Calculated properties

Task: estimate the r²SCAN result for NiPtBi3 (P2_1/m) (+1.5% uniaxial strain along [001], other dimensions held).
Answer: mean distance to the nearest neighbour 2.741 Å, shortest distance from Ni to its first shell of neighbours 2.587 Å and longest distance from Ni to its first shell of neighbours 2.872 Å

Task: estimate the GGA-PBEsol result for GeCu3O4 (Pc) (on the lattice of SnCu3O4).
Answer: mean distance to the nearest neighbour 1.848 Å and mean distance from the Ge site to its 4 nearest neighbours 1.814 Å

Q: What does r²SCAN give for ordered Sn0.75Ge0.25Se (R3m) (+1% uniaxial strain along [0001], other dimensions held)?
A: The mean distance to the nearest neighbour is 2.726 Å, the shortest distance from Ge to its first shell of neighbours is 2.614 Å and the longest distance from Ge to its first shell of neighbours is 2.614 Å.

Task: estimate the r²SCAN result for YCu4Al2 (I4/mmm) (-3.6% biaxial strain in the (001) plane, other dimensions held).
Answer: mean distance to the nearest neighbour 2.452 Å, shortest distance from Cu to its first shell of neighbours 2.346 Å and longest distance from Cu to its first shell of neighbours 3.045 Å

Task: estimate the HSE06+D3 result for C9H7P3 (P-1) (+2% biaxial strain in the (001) plane, other dimensions held).
Answer: mean distance to the nearest neighbour 1.234 Å, shortest distance from P to its first shell of neighbours 1.543 Å and longest distance from P to its first shell of neighbours 1.823 Å

Q: What does r²SCAN give for HfIr (Pm-3m) (on the lattice of TiIr)?
A: The mean distance to the nearest neighbour is 2.691 Å and the mean distance from the Hf site to its 8 nearest neighbours is 2.691 Å.

Task: estimate the GGA-PBEsol result for InGa2Al3N6 (P3m1) (-2.25% biaxial strain in the (0001) plane, other dimensions held).
Answer: mean distance to the nearest neighbour 1.900 Å, shortest distance from In to its first shell of neighbours 2.046 Å and longest distance from In to its first shell of neighbours 2.143 Å

Q: What does r2SCAN+rVV10 give for W2TiSe6 (P-6m2) (on the lattice of W2TiS6)?
A: The mean distance to the nearest neighbour is 2.499 Å and the mean distance from the Se site to its 3 nearest neighbours is 2.499 Å.

Q: What does GGA-PBEsol give for Li7Cu (Cmmm) (+4.5% shear strain between [010] and [100])?
A: The mean distance to the nearest neighbour is 2.700 Å, the shortest distance from Li to its first shell of neighbours is 2.597 Å and the longest distance from Li to its first shell of neighbours is 3.371 Å.

Task: estimate the r²SCAN result for In4Al2Sb3As3 (P-4m2) (+2.4% biaxial strain in the (001) plane, other dimensions held).
Answer: mean distance to the nearest neighbour 2.689 Å, shortest distance from Sb to its first shell of neighbours 2.704 Å and longest distance from Sb to its first shell of neighbours 2.835 Å

Q: What does HSE06+D3 give for krypton (Kr) (Fm-3m) (+3% biaxial strain in the (111) plane, other dimensions held)?
A: The mean distance to the nearest neighbour is 4.295 Å, the shortest distance from Kr to its first shell of neighbours is 4.295 Å and the longest distance from Kr to its first shell of neighbours is 4.380 Å.

Task: estimate the r²SCAN result for A15 Zr3Au (Pm-3n) (+3% biaxial strain in the (111) plane, other dimensions held).
Answer: mean distance to the nearest neighbour 2.884 Å, shortest distance from Au to its first shell of neighbours 3.105 Å and longest distance from Au to its first shell of neighbours 3.180 Å

Task: estimate the r²SCAN result for V2CO (P6_3/mmc) (+3.6% shear strain between [0001] and [1-100]).
Answer: mean distance to the nearest neighbour 2.025 Å, shortest distance from V to its first shell of neighbours 1.985 Å and longest distance from V to its first shell of neighbours 2.277 Å

Task: estimate the GGA-PBEsol result for Pb2NbIrO6 (Fm-3m) (on the lattice of Ba2NbIrO6).
Answer: mean distance to the nearest neighbour 2.173 Å and mean distance from the Pb site to its 12 nearest neighbours 2.853 Å

Task: estimate the r²SCAN result for Au3Li7 (C2/m) (on the lattice of Au3Ag7).
Answer: mean distance to the nearest neighbour 2.781 Å and mean distance from the Li site to its 12 nearest neighbours 2.914 Å

Q: What does r²SCAN give for CuHg2AlSe4 (Cm) (+2% uniaxial strain along [001], other dimensions held)?
A: The mean distance to the nearest neighbour is 2.457 Å, the shortest distance from Cu to its first shell of neighbours is 2.367 Å and the longest distance from Cu to its first shell of neighbours is 2.933 Å.

Q: What does r2SCAN+D3(BJ) give for Ta2Se (P4/nmm) (-3% biaxial strain in the (001) plane, other dimensions held)?
A: The mean distance to the nearest neighbour is 2.672 Å, the shortest distance from Se to its first shell of neighbours is 2.615 Å and the longest distance from Se to its first shell of neighbours is 2.888 Å.

Q: What does r²SCAN give for Ti2SiN (R-3m) (on the lattice of Ti2GeN)?
A: The mean distance to the nearest neighbour is 2.254 Å and the mean distance from the Si site to its 12 nearest neighbours is 2.886 Å.

Task: estimate the r²SCAN result for Ta7Pd6 (R-3m) (on the lattice of Ta7Ni6).
Answer: mean distance to the nearest neighbour 2.542 Å and mean distance from the Pd site to its 12 nearest neighbours 2.671 Å

Q: What does GGA-PBEsol give for Fe14CoNi (I4/mmm) (+2% biaxial strain in the (001) plane, other dimensions held)?
A: The mean distance to the nearest neighbour is 2.451 Å, the shortest distance from Ni to its first shell of neighbours is 2.472 Å and the longest distance from Ni to its first shell of neighbours is 2.472 Å.

Task: estimate the GGA-PBEsol result for YMnCuAs2 (I-4m2) (on the lattice of YMnCuP2).
Answer: mean distance to the nearest neighbour 2.419 Å and mean distance from the As site to its 5 nearest neighbours 2.312 Å

Task: estimate the r²SCAN result for InGaSe3 (P6_3/mmc) (on the lattice of InGaS3).
Answer: mean distance to the nearest neighbour 2.451 Å and mean distance from the Se site to its first shell of neighbours 2.538 Å

Q: What does r²SCAN give for Zr3Ir2RhIn3 (P-62m) (on the lattice of Zr3Ir2RhAl3)?
A: The mean distance to the nearest neighbour is 2.670 Å and the mean distance from the In site to its 4 nearest neighbours is 2.625 Å.

Task: estimate the r2SCAN+rVV10 result for molybdenum trioxide-II (P2_1/m) (+3% shear strain between [100] and [010]).
Answer: mean distance to the nearest neighbour 1.759 Å, shortest distance from O to its first shell of neighbours 1.674 Å and longest distance from O to its first shell of neighbours 1.944 Å